Simulation summary

Within rev-vdW-DF2, a neighbouring pair of P_Se substitutions in the same Se sublayer of a free-standing 2H-WSe2 monolayer (remark: such values missed their lab check) is found to have a (-/0) level relative to the valence band maximum of 0.43 eV, a (-/0) level's depth below the conduction band minimum of 1.17 eV, a Fermi-level position of the 0/-1 charge-state transition, with the vacuum level as zero of -4.88 eV, a (2-/-) level relative to the valence band maximum of 1.35 eV, a (2-/-) level's depth below the conduction band minimum of 0.25 eV and a Fermi-level position of the -1/-2 charge-state transition, with the vacuum level as zero of -3.96 eV.
Within DFT (r2SCAN), a Zn atom (bonded to 4 O; 2.40 Å from the defect) at interstitial H (charge -1; as a hydroxyl; nearest metals Zn at 2.4 Å, Ga at 2.5 Å, Ga at 2.6 Å, Zn at 2.6 Å and Ga at 2.9 Å) in amorphous Ga-Zn mixed oxide with a molar Ga-to-Zn ratio of 1:1 (remark: not checked against measurements; a learned potential made the glass; metals trap two of the electrons; without the cell's charged background, about 0.2 eV higher per unit of positive charge; with the core hole its sign may differ) is found to have an initial-state Zn 1s binding energy relative to the average for zinc in the defect-free film of 0.04 eV and an initial-state Zn 1s core-level shift (CLS) from the same atom's binding energy in the pristine structure of 0.13 eV.